{"compound": "Zn₁₅CdS₁₀Te₆", "space_group": "P3m1", "system": "two solute atoms far from each other", "method": "DFT-LDA", "remark": "doubtful: it includes the strain energy of another functional's geometry", "E(pair) − E(isolated defects) [eV]": -0.047}
{"compound": "Sc6Te5BrS6", "space_group": "P-1", "system": "far pair", "method": "r2SCAN+D3(BJ)-ATM", "remark": "doubtful: it includes the strain energy of another functional's geometry", "E(pair) − E(isolated defects) [eV]": -0.038}
{"compound": "CrFe₈Ga₃", "space_group": "P1̄", "system": "middle dopant pair", "method": "PET-OMat-S (machine-learned potential)", "E(pair) − E(isolated defects) [eV]": -0.165}
{"compound": "TaTi₇N₄", "space_group": "C2/m", "system": "two solute atoms far from each other", "method": "mBEEF", "remark": "doubtful: it includes the strain energy of another functional's geometry", "E(pair) − E(isolated defects) [eV]": 0.072}
{"compound": "Fr₆Ga₈Sn", "space_group": "Cm", "system": "near configuration", "method": "r2SCAN meta-GGA", "E(pair) − E(isolated defects) [eV]": 0.092}
{"compound": "Nb₅AsTe₂", "space_group": "Pm", "system": "two solute atoms far from each other", "method": "vdW-DF", "remark": "doubtful: it includes the strain energy of another functional's geometry", "E(pair) − E(isolated defects) [eV]": -1.284}
{"compound": "Nb₇B₆S", "space_group": "P1̄", "system": "near configuration", "method": "DFT (PBEsol)", "remark": "doubtful", "E(pair) − E(isolated defects) [eV]": 0.209}
{"compound": "Be₂Cu₄Sn₂PS₇", "space_group": "Ima2", "system": "middle dopant pair", "method": "PBEsol+D3(BJ)", "remark": "doubtful: it includes the strain energy of another functional's geometry", "E(pair) − E(isolated defects) [eV]": -0.102}
{"compound": "Sr₆Cd₄GeP₇", "space_group": "C2/m", "system": "near configuration", "method": "optPBE-vdW", "remark": "doubtful: it includes the strain energy of another functional's geometry", "E(pair) − E(isolated defects) [eV]": -0.026}
{"compound": "Ir₆Cu₆Al₁₁Ga", "space_group": "P1", "system": "middle dopant pair", "method": "DFT (PBEsol)", "remark": "doubtful: the cells may differ in a second way, such as a distortion that only some of them made, so their differences needn't come from the stated change", "E(pair) − E(isolated defects) [eV]": -0.175}
{"compound": "Ta₃W₃S₆SbTe₅", "space_group": "Cm", "system": "two solute atoms far from each other", "method": "HSE06+D3(BJ)", "remark": "doubtful: it includes the strain energy of another functional's geometry", "E(pair) − E(isolated defects) [eV]": 0.455}
{"compound": "Pt₃Pd₃S₁₁Cl", "space_group": "Cm", "system": "near configuration", "method": "mBEEF", "remark": "doubtful: it includes the strain energy of another functional's geometry", "E(pair) − E(isolated defects) [eV]": 0.220}